Simulation summary

We ran r2SCAN+rVV10 on P42/mnm TaO2(110) on Pbcn Mo2C(111) and found that its separation work is 2.36 J m-2, its shortest interatomic distance across the interface is 2.09 Å and its contact potential difference Φ(TaO2) − Φ(Mo2C) is 0.12 eV.
When the P4/nmm PaAs2(001)/P6_422 TaSi2(10-10) interface is calculated with r2SCAN+rVV10, the separation work is 1.97 J m-2, the shortest interatomic distance across the interface is 2.47 Å and the contact potential difference Φ(PaAs2) − Φ(TaSi2) is 0.78 eV.
When the Pca2_1 HfO2(110)/F-43m CdS(110) interface is calculated with r2SCAN+rVV10, the separation work is 0.95 J m-2, the shortest interatomic distance across the interface is 2.17 Å and the interface dipole is -0.93 eV.
When Pm-3m RuAl(111) on P63mc ZnS(0001)A [4H polytype] is calculated with r2SCAN+rVV10 (remark: this method failed a lab check: work of separation), the separation work is 2.29 J m-2.
We ran r2SCAN+rVV10 on the Cmc2_1 WP2(010)/P6_3/mmc Mg(10-10) interface and found that its separation work is 1.73 J m-2, its shortest interatomic distance across the interface is 2.50 Å and its contact potential difference Φ(WP2) − Φ(Mg) is 1.23 eV.
When I4/mcm Ta2Ni(110) on C2/c CaGa4O7(20-1) is calculated with r2SCAN+rVV10 (remark: this method failed a lab check: work of separation), the separation work is 3.53 J m-2.
We ran r2SCAN+rVV10 on P42/mnm V8N(100) on R-3c LaAlO3(11-20) (remark: this method failed a lab check: work of separation) and found that its separation work is 2.59 J m-2.
We ran r2SCAN+rVV10 on the R-3c LaCuO3(01-12)/R-3m Sb(0001) interface and found that its separation work is 1.97 J m-2, its shortest interatomic distance across the interface is 1.97 Å and its contact potential difference Φ(LaCuO3) − Φ(Sb) is 2.08 eV.
When the P-3m1 TiTe2(0001)/P2_1/c Bi2O3(11-1) interface is calculated with r2SCAN+rVV10 (remark: this method failed a lab check: work of separation), the separation work is 0.33 J m-2.
We ran r2SCAN+rVV10 on the Pm-3n W(111)/Fm-3m Pt(111) interface and found that its separation work is 6.01 J m-2, its shortest interatomic distance across the interface is 2.55 Å and its contact potential difference Φ(W) − Φ(Pt) is -1.44 eV.
When the Fm-3m NdSb(100)/Pm-3m RbAu(100) interface is calculated with r2SCAN+rVV10 (remark: this method failed a lab check: work of separation), the separation work is 0.68 J m-2.
When the interface between Ir(111) and ZrO2(110) (polar orthorhombic hafnia type) is calculated with r2SCAN+rVV10 (remark: this method failed a lab check: a work of adhesion's change between two substrates), the ideal work of separation (W_sep) is 1.87 J m-2, the work of adhesion W_ad (at most 2γ_metal) is 1.87 J m-2 and the contact angle θ is 111 degrees.